titanium oxysulfate (Pnma) by HSE06 → theoretical least direct gap 3.71 eV
CuPO4 (C2/c) by r2SCAN+U → volume 12.4 Å³ per atom
Sc2SiS (R-3m), temperature: 300, grain: 20, mass of: S, mass: 128.0 by Boltzmann equation in r2SCAN, with S's mass set to 128 (remark: without scattering by electrons; metallic, and in good metals electrons carry most of the heat; the lattice part leaves out scattering by electrons, so may be too high) → lattice thermal conductivity along b at 300 K by the Boltzmann equation in r2SCAN, with one element's mass changed 8.90 W/(m K), lattice thermal conductivity along c at 300 K by the Boltzmann equation in r2SCAN, with one element's mass changed 9.74 W/(m K), mean lattice thermal conductivity in grains of 20 nm at 300 K by the Boltzmann equation in r2SCAN, with one element's mass changed 4.40 W/(m K)
InAsO3 (R3m) by HSEsol → volume 15.1 Å³ per atom
Pr2BiN (P4/nmm) by r²SCAN (remark: only rough, in a semimetal) → ratio of the second-greatest to the greatest of the three principal plasma energies 0.93
NbGeAs (P4/nmm), gap: HSE06, wavelength: 365, period: 100, width: 30, height: 200 by Meep, on r2SCAN (remark: a lower bound) → wire-grid extinction ratio at 365 nm 66.7 dB
zinc-blende boron phosphide by r2SCAN, from the elastic constants → longitudinal sound speed of a polycrystal 11.62 km/s, shear sound speed of a polycrystal 7.65 km/s, Debye temperature from the elastic constants 1096 K [measured: Debye temperature = 1025 K (zincblende)]
Mg3SeS2 (P-3m1), temperature: 300, mass of: Se, mass: 32.1 by Boltzmann equation in r2SCAN, with Se's mass set to 32.1 → share of the lattice thermal conductivity that is tunnelling between modes at 300 K by the Boltzmann equation in r2SCAN, with one element's mass changed 5.00 %, share of the heat-carrying phonons' scattering that is by four-phonon collisions at 300 K by the Boltzmann equation in r2SCAN, with one element's mass changed 19.0 %, free path beyond which half of the heat is carried at 300 K by the Boltzmann equation in r2SCAN, with one element's mass changed 13.3 nm, lattice thermal conductivity along a at 300 K by the Boltzmann equation in r2SCAN, with one element's mass changed 9.14 W/(m K), lattice thermal conductivity along b at 300 K by the Boltzmann equation in r2SCAN, with one element's mass changed 9.14 W/(m K), lattice thermal conductivity along c at 300 K by the Boltzmann equation in r2SCAN, with one element's mass changed 9.91 W/(m K)